When ordered Hf0.5Ti0.5O2 (Cm, no. 8) (+2% uniaxial strain along [010], other dimensions held) is calculated with PET-OMat-S (machine-learned potential), the strain energy is 4.121 meV/atom and the applied uniaxial stress (σ > 0 for tension) is 4.809 GPa. We ran PET-OMAD-S (machine-learned potential) on Ta3SbO10 (Pmm2, no. 25) (-1.2% uniaxial strain along [001]) and found that its strain energy is 1.646 meV/atom and its applied uniaxial stress (σ > 0 for tension) is -3.201 GPa. We ran PET-OMat-S (machine-learned potential) on Al8BC5 (R-3m, no. 166) (-0.8% uniaxial strain along [0001]) and found that its strain energy is 0.735 meV/atom and its applied uniaxial stress (σ > 0 for tension) is -2.449 GPa. We ran PET-OMAD-S+D3(BJ) (machine-learned potential) on ordered In0.5Ga0.5Se0.25Te0.75 (Fmm2, no. 42) (-1.5% biaxial strain in the (001) plane) and found that its strain energy is 3.262 meV/atom and its mean in-plane stress (negative in compression) is -1.390 GPa. We ran DFT-r2SCAN on In2GaAs3 (Imm2) (+6.75% shear strain between [001] and [100]) and found that its strain energy is 16.42 meV/atom and its stress in shear is 2.926 GPa. When Fe9Co7 (Pm-3m, no. 221) (-1.6% uniaxial strain along [110]) is calculated with MACE-MPA-0 (machine-learned potential), the strain energy is 2.757 meV/atom and the applied uniaxial stress (σ > 0 for tension) is -4.661 GPa. We ran MACE-MPA-0 (machine-learned potential) on ordered In0.5Al1.5O3 (R3, no. 146) (+1% biaxial strain in the (0001) plane) and found that its strain energy is 2.793 meV/atom and its mean in-plane stress (negative in compression) is 4.537 GPa. We ran DFT-PBEsol on ordered In0.8Ga0.2P0.6As0.4 (R3m, no. 160) (+2.4% biaxial strain in the (0001) plane) and found that its strain energy is 10.87 meV/atom and its mean in-plane stress (negative in compression) is 2.829 GPa. When LiBi8InTe14 (P2/m) (-3% uniaxial strain along [010]) is calculated with GFN1-xTB (tight binding), the strain energy is 2.457 meV/atom and the applied uniaxial stress (σ > 0 for tension) is -0.943 GPa. When Rb2NiTe2 (Immm, no. 71) (-2% uniaxial strain along [010]) is calculated with r2SCAN+rVV10, the strain energy is 1.380 meV/atom and the applied uniaxial stress (σ > 0 for tension) is -0.660 GPa. When wurtzite MgTe (-4.5% biaxial strain in the (0001) plane, other dimensions held) is calculated with DFT-PBEsol, the strain energy is 38.44 meV/atom and the mean in-plane stress (negative in compression) is -4.436 GPa. We ran DFT-PBEsol on BaZnCO3F2 (P6_3/m, no. 176) (-1.5% biaxial strain in the (10-10) plane) and found that its strain energy is 2.323 meV/atom and its mean in-plane stress (negative in compression) is -1.739 GPa. When ordered Cd0.75Zn0.25S (P-43m, no. 215) (-0.5% biaxial strain in the (001) plane) is calculated with DFT-PBEsol, the strain energy is 0.211 meV/atom and the mean in-plane stress (negative in compression) is -0.293 GPa. When ordered Ga0.5In1.5O3 (Pm, no. 6) (+3% uniaxial strain along [100]) is calculated with PET-OMat-S (machine-learned potential), the strain energy is 5.362 meV/atom and the applied uniaxial stress (σ > 0 for tension) is 4.380 GPa. When Ba2YGaTe5 (Cmc2_1, no. 36) (-2.4% uniaxial strain along [001]) is calculated with DFT (LDA), the strain energy is 1.621 meV/atom and the applied uniaxial stress (σ > 0 for tension) is -0.658 GPa. We ran DFT-PBE on Cd2SSe (R-3m) (-0.8% biaxial strain in the (0001) plane) and found that its strain energy is 0.996 meV/atom and its mean in-plane stress (negative in compression) is -0.884 GPa. We ran MEAM (force field) on PdNi (P-6m2, no. 187) (+1.5% biaxial strain in the (10-10) plane, other dimensions held) and found that its strain energy is 7.248 meV/atom and its mean in-plane stress (negative in compression) is 5.609 GPa. We ran AM05 on ordered Sn0.25Si0.75 (R3m, no. 160) (+1.5% uniaxial strain along [11-20]) and found that its strain energy is 1.982 meV/atom and its applied uniaxial stress (σ > 0 for tension) is 1.764 GPa. When Fe2CoNi (P4/mmm, no. 123) (+1% biaxial strain in the (001) plane, other dimensions held) is calculated with MEAM (force field), the strain energy is 2.902 meV/atom and the mean in-plane stress (negative in compression) is 3.956 GPa. We ran SevenNet-0 (machine-learned potential) on wurtzite CdS (P6_3mc, no. 186) (-0.75% biaxial strain in the (0001) plane) and found that its strain energy is 0.756 meV/atom and its mean in-plane stress (negative in compression) is -0.623 GPa. We ran rigid-ion Morse (force field) on GeSi2O6 (C2) (+0.5% biaxial strain in the (001) plane) and found that its strain energy is 0.153 meV/atom and its mean in-plane stress (negative in compression) is 0.369 GPa. When hexagonal Pd2Ge (P-62m, no. 189) (+4.5% biaxial strain in the (10-10) plane) is calculated with PET-OMat-S (machine-learned potential), the strain energy is 19.58 meV/atom and the mean in-plane stress (negative in compression) is 4.222 GPa. When ordered W0.5Mo0.5B2 (P-3m1, no. 164) (-1.2% biaxial strain in the (0001) plane) is calculated with MACE-MPA-0 (machine-learned potential), the strain energy is 5.328 meV/atom and the mean in-plane stress (negative in compression) is -7.674 GPa. We ran SevenNet-l3i5 (machine-learned potential) on In2NAs (R3m, no. 160) (+1% biaxial strain in the (11-20) plane, other dimensions held) and found that its strain energy is 2.137 meV/atom and its mean in-plane stress (negative in compression) is 1.538 GPa.